## Mo3Ru3Co [R3m], under biaxial strain of +1.5% in the (0001) plane
PET-OMat-S (machine-learned potential) results
strain energy: 9.275 meV per atom
average in-plane stress (tensile positive): 6.616 GPa

## ordered Sn0.5Si0.5C [P-4m2], under biaxial strain of +2.4% in the (001) plane
MACE-MPA-0 (machine-learned potential) results
average volume per atom: 13.6 Å^3/atom